At the r²SCAN+rVV10 level, the reaction Al(C2H5)* + F* + C2H6(g) → Al(C2H5)2* + HF(g) at a top Al atom (originally bonded to 6 F) on six-coordinate site of α-AlF₃(01-12) (1.92 nm² slab cell) (remark: not checked against measurements; a state may be metastable) shows a reaction energy of ligand uptake of 3.48 eV. According to ωB97M-V//r²SCAN+rVV10, the reaction Al* + CH3CN(g) → Al(CH3CN)* at a top Al atom (originally bonded to 3 F and 3 O) on F-terminated α-Al₂O₃(0001) (10.2 F/nm²) (rebuilt surface, 1.37 nm² simulation cell) (remark: not checked against measurements; the surface has many rebuilt forms, and lower ones may exist) has a reaction energy of ligand uptake of -2.00 eV. According to RPBE//r²SCAN+rVV10, the reaction Hf(OCH3)2* + F* + Si(CH3)3(OCH3)(g) → Hf(OCH3)3* + SiF(CH3)3(g) at a top Hf atom (originally bonded to 6 F; already out on the surface, 6.3 Å from its lattice site) on fluorinated monoclinic HfO2(-111), with 18.3 F per nm² (in a rebuilt form of the surface, 1.31 nm² cell) (remark: not checked against measurements; includes a rearrangement of the surface; the surface has many rebuilt forms, and lower ones may exist; the surface is metastable, as it has a lower form) has a reaction energy of ligand uptake of -0.18 eV. According to ωB97M-V//r²SCAN+rVV10, the reaction Ga* + F* + HCOOH(g) → Ga(HCOO)* + HF(g) at a top Ga atom (originally bonded to 6 F) on GaF3(01-12) at its sixfold site (2.01 nm² cell) (remark: not checked against measurements; a state may be metastable) has a reaction energy of ligand uptake of -1.15 eV.